First-principles data

At the r²SCAN level, ZrCoRuGa (F-43m) shows a log moment slope with log volume of 15.6 and a hydrostatic bulk modulus of 166 GPa.
According to r²SCAN+rVV10, NbMo2Te4Se2 (R3m) has a log moment slope with log volume of 1.37 and a hydrostatic bulk modulus of 32.4 GPa.
According to r²SCAN, BaMnIrAs2 (I-4m2) has a log moment slope with log volume of 0.49 and a hydrostatic bulk modulus of 73.0 GPa.
At the r²SCAN+rVV10 level, MnGeSe4 (P2/m) shows a log moment slope with log volume of 0.34 and a hydrostatic bulk modulus of 25.0 GPa.
According to r²SCAN, MnNiPt6 (P4/mmm) has a log moment slope with log volume of 0.96 and a hydrostatic bulk modulus of 228 GPa.
At the r²SCAN+U level, LaCu3Ni4O12 (Im-3) shows a log moment slope with log volume of 1.66 and a hydrostatic bulk modulus of 197 GPa.
According to r²SCAN, VMnCAs (P-3m1) has a log moment slope with log volume of 1.86 and a hydrostatic bulk modulus of 154 GPa.
At the r²SCAN level, ordered CoAs0.25P0.75 (Pm) shows a log moment slope with log volume of 1.74 and a hydrostatic bulk modulus of 187 GPa.